Calculated properties

With LAK on r2SCAN geometries, we obtain for an O atom (bonded to 1 In and 2 Zn at 1.95 to 2.06 Å) in non-crystalline In–Ga–Zn oxide with [In]:[Ga]:[Zn] = 1:3:6 (defect-free, melt-quenched sample 3) (remark: such values missed their lab check; a learned potential made the glass) a NQCC C_Q for ¹⁷O of 3.15 MHz.